Computed values

Si(100)-(2×1):F with one F on each dimer atom, etch step (*Ge)2(*GeF)SiF + HF(g) → (*Ge)2SiF2 + *GeHF (HF breaking the Si-Ge dimer bond; Ge in place of three of the site's Si neighbours), 1.18 nm² cell | transition-state theory on ωB97M-V//r2SCAN+rVV10 (remark: r2SCAN+rVV10 missed its lab check on barriers) | log10 of the pseudo-first-order rate constant in s⁻¹ per free site, from the gas at 1 Torr and 25 °C -13.9 | log10 of the pseudo-first-order rate constant in s⁻¹ per free site, from the gas at 1 Torr and 250 °C -6.6 | log10 of the pseudo-first-order rate constant in s⁻¹ per free site, from the gas at 1 Torr and 600 °C -2.6 | log10 of the unimolecular rate constant in s⁻¹ at 25 °C, adsorbed state to transition state -10.7 | log10 of the unimolecular rate constant in s⁻¹ at 250 °C, adsorbed state to transition state -0.6 | log10 of the unimolecular rate constant in s⁻¹ at 600 °C, adsorbed state to transition state 4.9